With r²SCAN, we obtain for Sc2In4O9 in P-3c1 a volume of 12.4 Å³ per atom.
Calculations on LuReB4 in Cmmm with r²SCAN yield a volume of 10.0 Å³ per atom.
With r²SCAN, we obtain for Ba6AuInN2 in Cm a volume of 34.9 Å³ per atom.
Calculations on Rb3Au3As2 in R-3m with r²SCAN yield a volume of 30.4 Å³ per atom.
With r²SCAN, we obtain for Hg3TiMoO2F8 in P2_1 a volume of 17.3 Å³ per atom.
Calculations on Na2SrPdBi4 in P4/nmm with r2SCAN+rVV10 yield a volume of 27.9 Å³ per atom.
Calculations on Nb6PbSb in Pm-3 with r²SCAN yield a volume of 18.8 Å³ per atom.
Calculations on MoI2F6 in Cmmm with optB86b-vdW yield a volume of 20.4 Å³ per atom.